Q: What does PBE bands corrected to HSE06 with PBE electron-phonon scattering, in energy-diffusion and device equations give for a 10 µm, 2 × 10¹⁵ cm⁻³ doped 4H-GaN epilayer?
A: The VBR is 1740 V and the peak breakdown field is 1.93 MV/cm.